Simulation summary

CaGeTe2 [P4/mmm, #123] was studied in hybrid DFT (HSE06), where its calculated energy gap equals 1.07 eV.

barium vanadium oxide (BaV10O17) [C2/c, #15] was studied in r2SCAN+U, where its calculated energy gap equals 0.84 eV.

Within r2SCANh, Zn2Ti3O8 [P63mc] is found to have a calculated energy gap of 3.70 eV.

Experiment gives CoB (Pnma) a band gap of 0 eV (a metal, no gap). cobalt monoboride [Pnma, #62] was studied in DFT (r2SCAN), where its calculated energy gap equals 0.00 eV.

Si2BP [I-42d] was studied in an optimally tuned hybrid, where its calculated energy gap equals 0.97 eV.

dimagnesium titanate [P4122, #91] was studied in r2SCANh, where its calculated energy gap equals 4.94 eV.

DyGaO3 [Pnma] was studied in hybrid DFT (HSE06) (remark: 4f levels left out), where its calculated energy gap equals 5.83 eV.

Hg3ZrS2Cl6 [P21/c, #14] was studied in hybrid DFT (HSE06), where its calculated energy gap equals 3.92 eV.